Simulation summary

At the HSE06 (relaxed in HSE06) level, amorphous In$_2$O$_3$ containing an H_i defect (sample #6, 180 atoms) (remark: a learned potential made the glass; the activation energy is too high, to judge by measurements) shows a long-range migration barrier from the lowest-energy site, charge state +1 of 1.39 eV.
At the DD-RSH-CAM level, an indium atom occupying an aluminum lattice site in GaAl$_7$N$_8$ (Cm, no. 8) (chemically ordered alloy, 2a site, 4 N neighbors, mean bond length 1.90 Å) shows a stable dopant charge state q (the only one) of 0.00 e.
At the HSE06 on r2SCAN geometries level, an O atom (bonded to 2 In and 1 Zn; 3.81 Å from the defect) at an O vacancy holding one H (charge -1; as H on metal; the missing O was bonded to 2 In, 1 Ga and 1 Zn; nearest metals Zn at 1.6 Å, In at 2.0 Å, In at 2.7 Å, Ga at 3.3 Å and Zn at 3.4 Å) in amorphous InGaZnO$_4$ with a low mass density of 5.53 g cm⁻³ (remark: such values missed their lab check; a learned potential made the glass; metals trap two of the electrons, and in HSE06 such forms are almost never as stable as charge +1; includes a lasting rearrangement of the glass) shows a ¹⁷O quadrupolar coupling constant C_Q of 4.62 MHz.
According to DFT-r2SCAN, a freestanding 0.45-nm-diameter nanowire oriented along the [010] direction of TiSi (Pnma, no. 62) (4 atoms/cell, cell formula Ti$_2$Si$_2$, 300 K, I ∥ wire axis) (remark: not checked against measurements; a lower magnetic state may have been missed; magnetic here, unlike the bulk, perhaps spuriously) has a G$_{ball}$ of 1.96 G₀, a ballistic conductance per unit cross-sectional area of 0.935 ×10¹⁵ S/m², a conductance per unit cross section relative to bulk in the ballistic limit of 3.72, an electrical conductivity normalized to the bulk value for the same constant relaxation time of 4.86 and a majority-spin fraction of the ballistic conductance of 49 %.
At the rev-vdW-DF2 level, loss of one H atom from adsorbed C$_2$H$_6$ to the surface, forming C$_2$H$_5$* and H*, on Si-terminated CoSi$_2$(111) shows a TS C···H distance (bond cleavage) of 1.46 angstrom, an imaginary frequency of the transition state (magnitude, rigid slab) of 1222 cm^-1, a net atomic Bader charges summed over the adsorbate in the transition state of -0.28 e and a zero-point energy contribution to the forward activation barrier of -0.15 eV.
At the rev-vdW-DF2 level, Ta(CH$_3$)Cl/TaSi$_2$(10-12) (Si-terminated) (remark: this method missed its lab check) shows an E$_{form}$ using solid Ta and CH$_4$, HCl and H$_2$ gases as references of -1.19 eV.
At the DFT-r2SCAN level, O vacancy with added H near the amorphous HfO$_2$/amorphous In$_2$O$_3$ interface (at a depth of 6.5 Å in amorphous In$_2$O$_3$ from interface 1) (remark: one site in one model; one charge is only metastable; the glass itself may hold the carrier; the passivant doesn't stay bonded at the defect; a nearby site is lower; a lower state of another sort isn't counted; its depth differs with its charge; the same calculation in HSE06 missed its lab check) shows an ε(+3/+1) − E$_{VBM}$, a-In$_2$O$_3$ of 1.88 eV.
At the ωB97M-V//ωB97X-D3(BJ) level, the gas-phase dissociative electron attachment e⁻ + Mo(NtBu)Br → MoBr⁻ + NtBu (remark: not checked against measurements) shows a thermochemical threshold at 0 K of 3.20 eV.
At the HSE06 on r2SCAN geometries level, an O atom (bonded to 1 Ga and 2 Zn; 1.92 Å from the defect) at an O vacancy (charge +2; the missing O was bonded to 1 Ga and 3 Zn; nearest metals Zn at 2.1 Å, Zn at 2.4 Å, Ga at 2.5 Å, Ga at 2.9 Å and Zn at 3.2 Å) in amorphous In-Ga-Zn-O (In:Ga:Zn = 1:3:6) (remark: such values missed their lab check; a learned potential made the glass; the structure isn't a minimum in HSE06; includes a lasting rearrangement of the glass) shows a ¹⁷O quadrupolar coupling constant C_Q of 5.28 MHz.
According to DFT-PBEsol, (Al, Ta) co-doped anatase TiO$_2$ (2 Al_Ti + 2 Ta_Ti in 8 f.u.) (stress-free, lowest-energy arrangement identified) (remark: the same calculation in r2SCAN+rVV10 missed its lab check; these methods wrongly put other TiO2 phases below rutile) has an energy relative to rutile of -47.2 meV per formula unit.
According to transition-state theory on HSE06-D3(BJ)//r2SCAN+rVV10, the reaction MoF6 → MoF5* + F* at a full inhibitor layer of trimethoxy(propyl)silane (bound by Si(nPr)(OMe)3 + H* → SiC5H13O2* + CH4O; 2.8 per nm²), less one molecule per cell, on amorphous SiO2 with 4.1 OH per nm² (1.45 nm² cell, gas at 10 Pa) (remark: not checked against measurements; a product has no bond to the surface, and might desorb; an unconfirmed saddle; one patch of a glass that a learned potential made; the product can fall back, so it assumes a further step that takes 1 s; the slab has a lower form; with estimated vibrations) has a log10(net TOF / s⁻¹) at 250 °C, without competing reactions of -5.2, a log10(net TOF / s⁻¹) at 400 °C, without competing reactions of -4.3 and a log10(net TOF / s⁻¹) at 550 °C, without competing reactions of -5.4.
At the DFT (LDA) level, polar orthorhombic (Pca21) ZrO2 with Pb on 3.12% of the cation sites and compensating vacancies on 1.56% of the O sites (stress-free, one quasi-random Zr31PbO63 cell, uniform polarization reversal through the tetragonal structure) (remark: the same calculation in r2SCAN+rVV10 missed its lab check; real films switch at far lower fields) shows a forward-switching intrinsic E$_c$, from the steepest gradient of the energy–polarization path of 9.1 MV/cm and an ideal coercive field from the steepest point of the switching energy profile, backward of 5.8 MV/cm.
According to r2SCAN+rVV10, WCl5 adsorbed on 4H-SiC(0001), with one H on each top Si atom (coverage 1.02 per nm², intact) has a minimum nonbonded Cl(ads)···H(surf) distance of 2.96 angstrom and a largest adsorption-induced change in W-Cl bond length of -0.083 angstrom.
At the CCSD(T)//ωB97X-D3(BJ) level, the Si(SiH$_3$)Cl + Cl⁻ channel of DEA to gaseous Si(SiH$_3$)Cl$_2$ (remark: not checked against measurements) shows a thermochemical threshold at 0 K of -0.03 eV.
According to CCSD(T)//PBE0-D3(BJ), the gas-phase reaction YF → Y + F (remark: not checked against measurements; the program warned about an electronic state) has an enthalpy of bond dissociation at 298 K of 673.4 kJ/mol.
At the ωB97M-V/SMD//B3LYP-D4 level, the cleavage of the Ga–P bond by HF in water for the Ga(OH)$_2$(H$_2$O)-PH$_2$ cluster model of GaP (4 additional explicit water molecules, 1 M etchant, pathway in which the metal first binds the incoming group) (remark: this method missed its lab check; the change with temperature is unreliable; the metal has fewer neighbors than in many solids, so may react far more easily than its film; the metal may hold too few waters; ωB97M-V's barriers on metals are below measured ones) shows an overall free-energy barrier ΔG‡ (80 °C, largest climb from the reactants or any earlier minimum, even an off-pathway one) of 73.7 kJ/mol and a log10 of the per-bond transition state theory rate in s⁻¹ at 80 °C in 1 M etchant of 2.0.